DFT results

bare hexagonal La2O3(0001), ligand transfer O* + SOCl2 → O-SOCl* + Cl*, which hands Cl to a top La atom (originally bonded to 6 O), 1.20 nm² cell by r2SCAN+rVV10 -> zero-point energy correction to the activation barrier, relative to the adsorbed state 0.00 eV, ZPE correction to the transition-state energy (vs. separated reactants) 0.03 eV, ΔZPE of adsorption before reaction 0.03 eV, ΔE_ZPE for the reaction, from isolated reactants to product 0.07 eV
rupture of the Si–Si bond in Si(SiH3)3-SiH3 (a cluster representing silicon) by hydrolysis in aqueous medium with NH3 as promoter, associative pathway, 3 additional explicit waters, etchant concentration 1 mol/L by ωB97M-V/C-PCM//B3LYP-D4 (remark: this method missed its lab check) -> overall free-energy barrier ΔG‡ (25 °C, largest climb from the reactants or any earlier minimum) 112.8 kJ mol⁻¹, base-10 logarithm of the per-bond Eyring rate in s⁻¹ at 25 °C and an etchant concentration of 1 mol L⁻¹ -7.0
the aqueous oxidation of the Si-Si bond of SiH(OSiH3)(SiH3)-SiH3 (a cluster model of silicon's native oxide) by H2SO5, 3 further explicit waters, etchant at 1 mol/L, its parts already together, multistep oxidation by ωB97M-V/C-PCM//B3LYP-D4 (remark: this method missed its lab check) -> overall free-energy barrier ΔG‡ (25 °C, largest climb from the reactants or any earlier minimum) 108.8 kJ mol⁻¹, log10 of the reaction rate per bond in 1/s from the Eyring equation at 25 °C with the preassociated etchant complex at 1 M -6.3
a-GaZnO (Ga:Zn = 5:1), Zn atom (with a share of the trapped electrons; neighbours O at 2.00, 2.04 and 2.13 Å; nearest metal Ga at 2.60 Å; 1.6 Å from the defect) at an O vacancy (charge 0; the missing O was bonded to 1 Ga and 2 Zn; nearest metals Ga at 1.5 Å, Zn at 1.6 Å, Zn at 2.5 Å, Ga at 3.2 Å and Ga at 3.5 Å) by LAK on r2SCAN geometries (remark: such values missed their lab check; a learned potential made the glass) -> ⁶⁷Zn NMR quadrupolar coupling parameter C_Q -13.8 MHz, quadrupolar asymmetry parameter η_Q 0.77
Si, Cr-Au pair (Cr_i–Au_Si), -1 charge state, spin-2, near-Cs symmetry by PBEsol on HSE06 geometries (remark: not a gapped ground state in this method; sensitive to the k-mesh) -> net unpaired spin on all gold atoms combined -0.05 electrons, net unpaired spin on all chromium atoms combined 2.67 electrons, net unpaired spin on all silicon atoms combined 1.38 electrons
cubic NiAl in Pm-3m, no. 221, Si replacing Al (Si_Al), CsCl prototype, 108 atoms in the defect-free supercell by r2SCAN -> Si Bader charge 0.15 e, minimum Si-Ni distance 2.40 Å, Si off-site displacement 0.00 Å, number of atoms in the first coordination shell around Si 8, Ω_rel -2.1 Å3, isotropic part of the elastic dipole tensor -2.3 eV
amorphous In-Ga-Zn-O (In:Ga:Zn = 3:2:1), O atom (bonded to 1 In, 1 Ga and 2 Zn; 2.75 Å from the defect) at interstitial H (charge -1; as H on metal; nearest metals Zn at 1.7 Å, Zn at 1.8 Å, Ga at 3.1 Å, Zn at 3.1 Å and Ga at 3.2 Å) by r2SCAN (remark: such values missed their lab check; a learned potential made the glass; usually not the lowest form at this charge) -> ¹⁷O quadrupole coupling constant (C_Q) -3.11 MHz, quadrupolar asymmetry parameter η_Q 0.33
zinc-blende ZnS, W replacing Zn (W_Zn) by DD-RSH-CAM -> nearest-neighbour W–S distance, charge state +3 2.24 Å, W dopant offset from the lattice site at q = +3 0.04 Å, nearest-neighbour W–S distance, charge state +2 2.30 Å, W dopant offset from the lattice site at q = +2 0.04 Å, nearest-neighbour W–S distance, charge state +1 2.36 Å, W dopant offset from the lattice site at q = +1 0.12 Å